{"formula": "rhombohedral ScBiS3", "sg": "R3c", "xc": "r²SCAN", "F_vib(50 K) [meV per atom]": 33, "F_vib(100 K) [meV per atom]": 29, "F_vib(200 K) [meV per atom]": 10, "F_vib(298 K) [meV per atom]": -20, "F_vib(600 K) [meV per atom]": -153, "F_vib(1000 K) [meV per atom]": -388}
{"formula": "tetragonal BiCa4SbO", "sg": "I4mm", "xc": "r2SCAN+SOC", "remark": "The undoped crystal's own electrons and holes change the coefficient by 10 μV/K or more up to 10¹⁸ per cm³ at 900 K, and the second set's often at heavier doping and lower temperature too. Those values hang on the gap, and on giving electrons and holes the same relaxation time. r2SCAN usually makes a gap too narrow. HSE06 gives these bands a gap of 1.09 eV", "undoped electrical conductivity over relaxation time along the a axis at 600 K [×10¹⁸ per Ω m s]": 0.0010, "undoped electrical conductivity over relaxation time along the a axis at 900 K [×10¹⁸ per Ω m s]": 0.030, "c-axis electrical conductivity per relaxation time σ/τ of the undoped material at 600 K [×10¹⁸ per Ω m s]": 0.00030, "c-axis electrical conductivity per relaxation time σ/τ of the undoped material at 900 K [×10¹⁸ per Ω m s]": 0.0094}
{"formula": "Li6CoCl8", "sg": "Fm-3m", "xc": "r2SCAN+U", "energy above hull (E_hull) [meV per atom]": 0.0, "mass density [g/cm^3]": 2.38}
{"formula": "tetragonal AlZn2CuTe4", "sg": "I-42m", "xc": "r2SCAN+rVV10", "Te c-axis RMS displacement at 298 K [angstrom]": 0.101, "rms displacement of Te perpendicular to c at 298 K [angstrom]": 0.101}
{"formula": "β-Ge3N4", "case": "mobile electrons", "xc": "r2SCAN+SOC", "900 K Seebeck coefficient when doped to 1e+18 carriers per cubic centimeter [μV K⁻¹]": -465, "900 K Seebeck coefficient when doped to 1e+19 carriers per cubic centimeter [μV K⁻¹]": -271, "900 K Seebeck coefficient when doped to 1e+20 carriers per cubic centimeter [μV K⁻¹]": -107}
{"formula": "tetragonal AlInAg2Te4", "sg": "I-4", "xc": "r²SCAN", "Fröhlich effective mass for holes [m0]": 0.44, "electron effective mass in the Fröhlich model [m0]": 0.11}
{"formula": "hexagonal GaSr3Na3P4", "sg": "P6_3mc", "xc": "r2SCAN+rVV10", "average second-order on-site IFC of Na atoms [N/m]": 35, "average second-order on-site IFC of Sr atoms [N/m]": 76, "average second-order on-site IFC of Ga atoms [N/m]": 136, "average second-order on-site IFC of P atoms [N/m]": 93}
{"formula": "trigonal GaBaGeH", "sg": "P3m1", "xc": "r²SCAN", "average volume per atom [Å³ per atom]": 21.3}
{"formula": "orthorhombic VYB4", "sg": "Pbam", "xc": "PBEsol", "ρ(300 K) [μΩ cm]": 40.0}
{"formula": "rhombohedral BiAlO3", "sg": "R3c", "case": "electrons", "xc": "HSE06+SOC", "300 K Seebeck coefficient when doped to 1e+18 carriers per cubic centimeter [μV K⁻¹]": -490, "300 K Seebeck coefficient when doped to 1e+19 carriers per cubic centimeter [μV K⁻¹]": -293, "300 K Seebeck coefficient when doped to 1e+20 carriers per cubic centimeter [μV K⁻¹]": -117, "300 K Seebeck coefficient when doped to 1e+21 carriers per cubic centimeter [μV K⁻¹]": -29}
{"formula": "SrAg2SnS4", "sg": "I222", "case": "holes", "xc": "r2SCAN+SOC", "remark": "The undoped crystal's own electrons and holes change the coefficient by 10 μV/K or more up to 10¹⁸ per cm³ at 600 K and up to 10¹⁹ at 900 K, and the second set's often at heavier doping and lower temperature too. Those values hang on the gap, and on giving electrons and holes the same relaxation time. r2SCAN usually makes a gap too narrow. HSE06 gives these bands a gap of 1.11 eV", "(S²σ/τ)_max at T = 300 K [×10¹⁰ W/(m K² s)]": 3.2, "(S²σ/τ)_max at T = 600 K [×10¹⁰ W/(m K² s)]": 8.7, "(S²σ/τ)_max at T = 900 K [×10¹⁰ W/(m K² s)]": 15}
{"formula": "monoclinic Sn2Zn2Sb3P", "sg": "C2", "xc": "r2SCAN and r2SCAN+rVV10", "static relative permittivity": 17.6}